[DFT (LDA)] C5H12Cl2N2Pd (space group P212121), under an applied pressure of 4.5 GPa: theoretical smallest direct gap = 2.103 eV